Calculated properties

r2SCAN predicts that the 197Au Mössbauer resonance in Au3 Na2 P2 Rb1 [R-3m] has a quadrupole splitting (QS) at the Au site of -5.03 mm/s, an EFG tensor eigenvalue Vzz for Au of -47.4 ×10²¹ V/m² and a ηQ(Au) of 0.03.